Calculated properties

PBEsol on HSE06 geometries gives interstitial Au in wurtzite gallium nitride (charge +2, spin 1/2, about Cs symmetry, nucleus: Ga with 4 N at 1.94 to 1.96 Å, 3.24 Å from the atom with the most spin) a ⁶⁹Ga quadrupole coupling constant of 2.74 MHz and a ∫(ρ↑ − ρ↓) dV over the atom's Voronoi cell of -0.001 electrons.
LAK on r2SCAN geometries gives a Zn atom (bonded to 4 O; 3.58 Å from the defect) at interstitial H (charge -1; as H on metal; nearest metals Ga at 1.6 Å, Zn at 1.8 Å, Ga at 2.8 Å, Ga at 2.9 Å and In at 3.1 Å) in amorphous indium gallium zinc oxide with an atomic ratio of In:Ga:Zn = 1:4:1 (remark: such values missed their lab check; a learned potential made the glass; usually not the lowest form at this charge; includes a lasting rearrangement of the glass) a ⁶⁷Zn quadrupolar coupling constant C_Q of -23.0 MHz.
RPBE//rev-vdW-DF2 predicts that the reaction Ni(CH2CHCH2)(Cp)* → Ni(cyclo[CCHCHCHCH])(CH2CHCH2)* + H* on Ni/Si-terminated NiSi(111) precovered with 1.7 CH2CHCH2 per nm² (slab area 1.16 × 10⁻¹⁴ cm² per cell) (remark: the barrier may be far too high, as the path may not begin at the reactant's lowest pose; it binds differently on the clean surface) has a coverage-induced shift of the transition-state energy from its clean-surface value, both relative to the gas phase of 0.13 eV.
r2SCAN ΔSCF on r2SCAN+rVV10 geometries predicts that an F atom (bonded to C, and to Ti of the surface) of intact adsorbed octafluorocyclobutane on bare TiO2 anatase (101) surface (adsorbed at an areal density of 0.86/nm²) (remark: not checked against measurements) has a F 1s XPS chemical shift referenced to the F atom bonded to C in the free C4F8 molecule of -0.69 eV, an initial-state component of the F 1s binding energy shift with respect to F bound to C in gaseous C4F8 of 0.82 eV and a final-state relaxation contribution to the F 1s chemical shift from fluorine bonded to carbon in the free C4F8 molecule of -1.51 eV.